Task: estimate the HSE06-D3(BJ)//r2SCAN+rVV10 result for the reaction H* + H* → H2(g) (recombinative desorption) at two top atoms that surface each other across a trough (Ga-H and N-H) on otherwise clean GaN(10-10) (1.32 nm² cell) (remark: not checked against measurements).
Answer: net reaction energy to the desorbed, separated products 1.52 eV, pre-desorption reaction energy (to adsorbed products) 1.34 eV and energy needed to release the adsorbed product into the gas phase 0.19 eV

Q: What does rev-vdW-DF2 give for cyclo[CH2CHCHCH2CHCHCHCH] adsorbed on Cu(111)?
A: The d(C_ads–Cu_surf), shortest is 2.21 Å and the maximum C-C bond length within the adsorbate is 1.51 Å.

Task: estimate the r2SCAN result for Zn-Ti co-doped wurtzite AlN with 8.33% Zn and 8.33% Ti on the cation sites ((0001) film at -2% biaxial strain, one quasi-random Al40Zn4Ti4N48 cell) (remark: the same calculation in r2SCAN+rVV10 missed its lab check).
Answer: basal-plane high-frequency permittivity ε_∞,11, 3 ∥ c 4.65 and ε∞ (E ∥ c) 5.07

Task: estimate the r2SCAN+rVV10 result for the reaction MoOCl4 → MoOCl3* + Cl* at a full inhibitor layer of aniline (bound by aniline → C6H6N* + ½ H2; 4.5 per nm²), less one molecule per cell, on clean (100)-oriented TiN surface (1.78 nm² cell).
Answer: q_Bader of the reacting Mo atom at the transition state 1.58 e and q_Bader of the reacting Cl atom at the transition state -0.62 e